La3In5O12 (Ia-3d) | HSE06 | volume 14.9 Å³/atom
Gd3GaS6 (Cmc21) | derived from displacements and Berry phases for the dielectric response (r²SCAN) | average frequency of the IR-active modes 173 cm-1
SrPdAu (Imma) | r2SCAN | magnetic moment 0.00 μB per atom
BaIn2P2 (P21/m) | r²SCAN+rVV10 | magnetic moment 0.00 μB per atom
NiV2O6(120) surface (P-1) | r²SCAN+U+rVV10 (remark: perhaps lowered by a distortion) | E_surf 0.96 J m-2
Sr2MgWO6 (I4/m), temperature: 300 | r²SCAN+U | largest principal value of the r2SCAN+U BTE lattice thermal conductivity tensor at 300 K 3.01 W m-1 K-1 | orientation-averaged κph at 300 K with all elements monoisotopic (Boltzmann transport, r2SCAN with a Hubbard U correction) 2.67 W m-1 K-1 | relative weight of four-phonon processes in the scattering of heat-conducting phonons at 300 K (r2SCAN+U Boltzmann transport) 18.6 % | thermal-conductivity-weighted median phonon mean free path Λ50 at 300 K (Boltzmann transport, r2SCAN with Hubbard U) 2.7 nm | lattice thermal conductivity along the a axis at 300 K from the Boltzmann transport equation with r2SCAN+U 2.46 W m-1 K-1 | b-axis κL at 300 K from the phonon BTE with r2SCAN+U 2.46 W m-1 K-1
manganochromite (MnCr2O4), (100)-oriented surface | r²SCAN+U | E_surf 1.52 J m-2
SrNi4O8 (R-3m) | r2SCAN | volume 12.7 Å³/atom
Ag4SiO4 (P42/n), (221) surface | PBEsol | E_surf 0.55 J m-2
Pt3AuB (P-62m) | r2SCAN | magnetic moment 0.00 μB per atom
SrGaGe (P63/mmc) | r2SCAN | current spin polarisation (positive for majority spin) 0.00 % | minimum plasma frequency over all directions 2.44 eV | intraband plasma frequency maximised over crystal directions 3.47 eV | resistivity scaling figure of merit ρ0 × λ 30.4 10⁻¹⁶ Ω m² | product of bulk resistivity and mean free path along the most favourable axis 23.0 10⁻¹⁶ Ω m² | product of bulk resistivity and mean free path along the least favourable axis 36.3 10⁻¹⁶ Ω m²
Ba3MgTaNbO9(11-20) surface (P3m1) | r2SCAN | E_surf 1.23 J m-2
SrCaAg (P21/c) | r2SCAN | bulk modulus 23 GPa
Ti5ON4 (Immm) | r2SCAN | formation energy -2.09 eV per atom
Sc3N2(0001) surface (R-3m) | r2SCAN | work function 3.67 eV
TbFe6Ge6 (Cmcm) | r²SCAN+DMFT at 600 K with a fixed double counting | resistivity change with the assumed scattering rate scaled by 0.1 17 % | electronic contribution to the thermal conductivity of the paramagnetic phase at 600 K (DMFT) 11.3 W m-1 K-1